Simulation summary

| Crystal | Symmetry | Case | Theory | Remark | CBM effective mass [mₑ] | expt. |
|---|---|---|---|---|---|---|
| As2Te3 (arsenic telluride) | No. 12 | [100] axis strained by +1.6%, remaining dimensions unchanged | PBE+D3(BJ) | doubtful: the gap is so narrow that the bands may be inverted | 0.17 | unstrained As2Te3 (C2/m): electron mass 0.36 m_e (300 K) |